{"formula": "Pt", "sg": "Fm-3m", "case": "step along [011] on the (100) surface, unreconstructed, one layer high, from the vicinal (5 -1 1) surface with terraces 6.9 Å wide, for the Pt atom with 7 neighbours within 3.32 Å", "xc": "GGA-PBEsol", "atomic shift from the bulk-truncated position perpendicular to the vicinal plane (positive toward the vacuum) [Å]": -0.19, "average relative bond-length change Δd/d_bulk [%]": -2.4, "centre of the occupied d band (ε_d − E_F) [eV]": -2.68}
{"formula": "TaN", "sg": "P-62m", "case": "(10-10) surface, ε-phase structure, 18.0 Å slab, relaxed in the 1×1 cell, cut between atomic planes 1.50 Å apart, with Ta and N outermost on one side and Ta on the other, on the side cut with Ta outermost, for the outermost Ta atom", "xc": "r²SCAN", "remark": "r2SCAN probably overstates the clean faces' magnetism; may depend on the slab's thickness", "vertical shift from the bulk lattice site (positive towards the vacuum) [Å]": -0.17, "lateral atomic relaxation from the bulk-truncated position [Å]": 0.12, "QTAIM atomic charge [e]": 1.45, "shortest tantalum-nitrogen distance [Å]": 2.069, "site-resolved magnetic moment [Bohr magnetons]": 0.36}
{"formula": "Nb", "sg": "Im-3m", "case": "(211) surface, 16.2 Å slab, relaxed in the 1×1 cell, cut between atomic planes 1.35 Å apart, for the outermost Nb atom", "xc": "r²SCAN", "remark": "r2SCAN probably overstates the clean faces' magnetism", "vertical shift from the bulk lattice site (positive towards the vacuum) [Å]": -0.22, "lateral atomic relaxation from the bulk-truncated position [Å]": 0.21, "QTAIM atomic charge [e]": -0.17, "d_min(Nb-Nb) [Å]": 2.613}
{"formula": "hexagonal C", "sg": "P63/mmc, No. 194", "case": "(11-20) facet, graphitic structure, 16.0 Å slab, relaxed in the 1×1 cell, cut between atomic planes 1.23 Å apart, for the C atom 2.10 Å below the outermost atom", "xc": "r2SCAN+rVV10", "remark": "may depend on the slab's thickness; the clean faces are a reconstruction, which may need heat to form", "vertical shift from the bulk lattice site (positive towards the vacuum) [Å]": -0.01, "lateral atomic relaxation from the bulk-truncated position [Å]": 0.24, "QTAIM atomic charge [e]": 0.03, "d_min(C-C) [Å]": 1.403}
{"formula": "Ni", "sg": "Fm-3m", "case": "step along [010] on the (100) surface, unreconstructed, one layer high, from the vicinal (301) surface with terraces 5.2 Å wide, for the Ni atom with 6 neighbours within 2.94 Å", "xc": "GGA-PBEsol", "atomic shift from the bulk-truncated position perpendicular to the vicinal plane (positive toward the vacuum) [Å]": -0.12, "average relative bond-length change Δd/d_bulk [%]": -2.6, "centre of the occupied d band (ε_d − E_F) [eV]": -1.60, "site-resolved magnetic moment [Bohr magnetons]": 0.78}
{"formula": "hexagonal Co", "sg": "P63/mmc, No. 194", "case": "[0001] step on the (10-10) surface, unreconstructed, terrace ending in a close pair of planes, one layer high, from the vicinal (4-1-30) surface with terraces 8.6 Å wide, lowest-energy edge termination in PBEsol, whose least coordinated atom is Co with 7 neighbours, mean over the Co atoms with 11 neighbours within 2.92 Å", "xc": "GGA-PBEsol", "atomic shift from the bulk-truncated position perpendicular to the vicinal plane (positive toward the vacuum) [Å]": 0.04, "average relative bond-length change Δd/d_bulk [%]": -0.3, "centre of the occupied d band (ε_d − E_F) [eV]": -2.20, "site-resolved magnetic moment [Bohr magnetons]": 1.59}
{"formula": "cubic NiSi2", "sg": "Fm-3m, No. 225", "case": "(100) facet, fluorite-type structure, 16.2 Å slab, relaxed in the 1×1 cell, cut between atomic planes 1.35 Å apart, with Si outermost on one side and Ni on the other, on the side cut with Ni outermost, for the Si atom 1.12 Å below the outermost atom", "xc": "r²SCAN", "vertical shift from the bulk lattice site (positive towards the vacuum) [Å]": 0.02, "lateral atomic relaxation from the bulk-truncated position [Å]": 0.00, "QTAIM atomic charge [e]": 0.63, "shortest silicon-nickel distance [Å]": 2.207}